Computed values

Cl1 H3 Li1 P1 (#7) was studied in r²SCAN+rVV10, where its exfoliation energy (E_exf) equals 9.2 meV Å⁻².
orpiment (As2S3) was studied in r²SCAN+D4, where its exfoliation energy (E_exf) equals 16.2 meV Å⁻².
F4 Sn1 Sr1 (#129) was studied in r²SCAN+rVV10, where its exfoliation energy (E_exf) equals 20.5 meV Å⁻², its ionisation energy of a free-standing layer equals 6.00 eV, its 2D magnetization M2D of a freestanding layer equals 0 μB per nm², its theoretical smallest direct bandgap minus fundamental bandgap of an isolated layer equals 0.41 eV and its theoretical Eg(monolayer) − Eg(bulk) equals 0.79 eV.
Ba2 I2 Se1 (#166) was studied in r²SCAN+rVV10, where its exfoliation energy (E_exf) equals 9.6 meV Å⁻².
Br2 Mg2 S2 Zn1 (#156) was studied in r²SCAN+rVV10, where its exfoliation energy (E_exf) equals 23.3 meV Å⁻².
Within r²SCAN+rVV10, Br2 Pd1 Rh1 Se2 (#12) is found to have an exfoliation energy (E_exf) of 15.8 meV Å⁻².
Within r²SCAN+rVV10, MgH6C2O6S2 (#147) (orbitals: C H Mg O S) is found to have an exfoliation energy (E_exf) of 5.7 meV Å⁻², a relative C-s weight at the valence band edge of the isolated layer of 0.0 %, a monolayer VBM C(p) fraction of 1 %, a relative H-s weight at the valence band edge of the isolated layer of 0.0 %, a relative Mg-s weight at the valence band edge of the isolated layer of 0.0 % and a relative O-s weight at the valence band edge of the isolated layer of 0.0 %.
HgGa2Te4 (I-42m) was studied in r²SCAN+rVV10, where its exfoliation energy (E_exf) equals 20.5 meV Å⁻².
orthorhombic PdSe2 (#61) was studied in optB88-vdW, where its exfoliation energy (E_exf) equals 28.0 meV Å⁻².
α-SnO (P4/nmm) was studied in r²SCAN+rVV10, where its exfoliation energy (E_exf) equals 30.5 meV Å⁻².
Within r²SCAN+D4, B1 F1 O1 (#29) (orbitals: B F O) is found to have an exfoliation energy (E_exf) of 10.2 meV Å⁻², a relative B-s weight at the valence band edge of the isolated layer of 0.0 %, a monolayer VBM B(p) fraction of 1 %, a relative F-s weight at the valence band edge of the isolated layer of 0.0 %, a monolayer VBM F(p) fraction of 14 % and a relative O-s weight at the valence band edge of the isolated layer of 1 %.
TiNI (Pca21) was studied in r²SCAN+rVV10, where its exfoliation energy (E_exf) equals 14.0 meV Å⁻².
Bi1 Cl1 Te1 (#186) was studied in r²SCAN+rVV10, where its exfoliation energy (E_exf) equals 15.9 meV Å⁻².
PbSe (Cmcm) was studied in r²SCAN+rVV10, where its exfoliation energy (E_exf) equals 28.9 meV Å⁻² and its E_exf (no vdW term) equals 12.4 meV Å⁻².
Ag2 Li1 Ta1 Te4 (#23) was studied in r²SCAN+rVV10, where its exfoliation energy (E_exf) equals 18.7 meV Å⁻².
Within r²SCAN+rVV10, Cl1 In1 (#129) is found to have an exfoliation energy (E_exf) of 22.7 meV Å⁻².